amorphous oxide of Ga and Zn in the atomic ratio 5:1, O atom (bonded to 2 Ga and 1 Zn; to 3 Ga and 1 Zn without the defect; 3.11 Å from the defect) at an O vacancy holding one H (charge +1; as H on metal; the missing O was bonded to 3 Ga; nearest metals Ga at 1.8 Å, Ga at 2.3 Å, Ga at 3.1 Å, Zn at 3.1 Å and Ga at 3.5 Å)
functional: LAK on r²SCAN geometries
remark: such values missed their lab check; a learned potential made the glass
¹⁷O quadrupolar coupling constant C_Q: 5.74 MHz